DFT results

When cubic Cr12Al17 (I-43m, No. 217) is calculated with r²SCAN, the DOS at EF is 0.49 per eV per atom.
We ran r²SCAN on cubic V2MnRu (Fm-3m, No. 225) and found that its average partial charge on vanadium by Bader partitioning is 0.88 e, its average partial charge on manganese by Bader partitioning is -0.21 e and its average partial charge on ruthenium by Bader partitioning is -1.56 e.